Simulation summary

Compound  Symmetry  Method  Remark  Au-site bond length averaged over the 6 nearest neighbours [Å]
barium gold aluminum hydride (BaAuAlH6)  F-43m  DFT-PBEsol  doubtful  1.974
rubidium gold thallium fluoride (Rb2AuTlF6)  Fm-3m  DFT-r2SCAN  doubtful  2.343